Calculated properties

* Hf3TaS3Se5, sheet, +0.5% biaxial strain in its plane: MACE-MPA-0 (machine-learned potential) ΔE vs. the undeformed cell 0.470 meV/atom, average in-plane stress (tensile positive) 0.379 N/m
* hexagonal lanthanum(III) chloride, -0.8% biaxial strain in the (0001) plane: DFT-PBE ΔE vs. the undeformed cell 0.430 meV/atom, mean in-plane stress σ_∥ (positive = tensile) -0.320 GPa
* ordered In0.5Ga0.5P0.5As0.5 [#115], -1.2% biaxial strain in the (110) plane: DFT-PBE ΔE vs. the undeformed cell 2.202 meV/atom, mean in-plane stress σ_∥ (positive = tensile) -1.192 GPa
* Ga3N2As [#119], -4.5% biaxial strain in the (100) plane: PET-OMAD-S (machine-learned potential) ΔE vs. the undeformed cell 32.91 meV/atom, mean in-plane stress σ_∥ (positive = tensile) -8.828 GPa
* ordered SrHf0.5Ti0.5O3 [#87], +1% biaxial strain in the (110) plane: PBEsol+U ΔE vs. the undeformed cell 3.045 meV/atom, mean in-plane stress σ_∥ (positive = tensile) 3.769 GPa
* B2 W0.5Mo0.5, -1.5% uniaxial strain along [111]: PET-OMAD-S (machine-learned potential) ΔE vs. the undeformed cell 3.025 meV/atom, axial stress under uniaxial loading (tensile positive) -4.316 GPa
* Pb2SnS2Te [#71], -3% biaxial strain in the (001) plane: DFT-PBEsol ΔE vs. the undeformed cell 16.45 meV/atom, mean in-plane stress σ_∥ (positive = tensile) -3.149 GPa
* Mn3FeSi4 [R3], +2% uniaxial strain along [0001]: MACE-MPA-0 (machine-learned potential) ΔE vs. the undeformed cell 4.022 meV/atom, axial stress under uniaxial loading (tensile positive) 5.574 GPa
* ordered In0.2Ga0.4Al0.4Sb [#160], +1.8% shear strain between [11-20] and [1-100]: PET-OMat-S (machine-learned potential) ΔE vs. the undeformed cell 0.850 meV/atom, τ 0.483 GPa
* HfZr2TiO8 [P2/m], -1% biaxial strain in the (001) plane: PET-OMat-S (machine-learned potential) ΔE vs. the undeformed cell 2.302 meV/atom, mean in-plane stress σ_∥ (positive = tensile) -3.009 GPa
* ordered CdSe0.375Te0.625 [#6], -2.4% uniaxial strain along [010]: MACE-MPA-0+D3(BJ) (machine-learned potential) ΔE vs. the undeformed cell 2.054 meV/atom, axial stress under uniaxial loading (tensile positive) -0.840 GPa
* YAl3O6 [#12], -2.4% biaxial strain in the (001) plane: DFT-PBE ΔE vs. the undeformed cell 14.66 meV/atom, mean in-plane stress σ_∥ (positive = tensile) -8.329 GPa
* AgCu [#123], -1.5% uniaxial strain along [001]: MS2 (remark: doubtful: the k-mesh, or the interpolation on it, may be too coarse) ΔE vs. the undeformed cell 1.509 meV/atom, axial stress under uniaxial loading (tensile positive) -1.475 GPa
* ordered SnS0.5Te0.5 [#6], +1.5% biaxial strain in the (010) plane: DFT-PBE ΔE vs. the undeformed cell 1.773 meV/atom, mean in-plane stress σ_∥ (positive = tensile) 0.524 GPa
* ordered Sn0.125Si0.375Ge0.5 [#38], +2.4% uniaxial strain along [010]: DFT-PBEsol ΔE vs. the undeformed cell 4.509 meV/atom, axial stress under uniaxial loading (tensile positive) 2.655 GPa
* Au2AgSn [#187], +2% biaxial strain in the (0001) plane, other dimensions held: PET-OMAD-S (machine-learned potential) ΔE vs. the undeformed cell 8.815 meV/atom, mean in-plane stress σ_∥ (positive = tensile) 3.203 GPa
* Pb2BiTaO6 [#38], -1.5% biaxial strain in the (100) plane: PET-OMat-S (machine-learned potential) ΔE vs. the undeformed cell 1.615 meV/atom, mean in-plane stress σ_∥ (positive = tensile) -0.987 GPa
* HgZn3Se2Te2 [P3m1], -1.5% biaxial strain in the (0001) plane: Stillinger-Weber (force field) ΔE vs. the undeformed cell 4.482 meV/atom, mean in-plane stress σ_∥ (positive = tensile) -1.891 GPa
* ordered Zr0.5Ti0.5Si2 [#22], +3% uniaxial strain along [001]: PET-MAD-S 1.6 (machine-learned potential) ΔE vs. the undeformed cell 10.31 meV/atom, axial stress under uniaxial loading (tensile positive) 6.940 GPa
* KBiZr2O6 [#25], +1.2% uniaxial strain along [010]: MACE-MPA-0 (machine-learned potential) ΔE vs. the undeformed cell 1.006 meV/atom, axial stress under uniaxial loading (tensile positive) 1.761 GPa
* ordered W0.5Mo0.5RuCo2 [#38], +2% biaxial strain in the (001) plane: PET-OMat-S (machine-learned potential) ΔE vs. the undeformed cell 15.20 meV/atom, mean in-plane stress σ_∥ (positive = tensile) 9.328 GPa
* CdI2-type hafnium disulphide, -2% biaxial strain in the (0001) plane: PBE+D3(BJ) ΔE vs. the undeformed cell 9.897 meV/atom, mean in-plane stress σ_∥ (positive = tensile) -3.691 GPa
* Hf2Zr5CN6 [#8], -2.4% biaxial strain in the (001) plane: PET-OMat-S (machine-learned potential) ΔE vs. the undeformed cell 20.15 meV/atom, mean in-plane stress σ_∥ (positive = tensile) -11.57 GPa
* NaTiNBr [#160], -1.5% biaxial strain in the (0001) plane: MACE-MPA-0 (machine-learned potential) ΔE vs. the undeformed cell 4.140 meV/atom, mean in-plane stress σ_∥ (positive = tensile) -2.733 GPa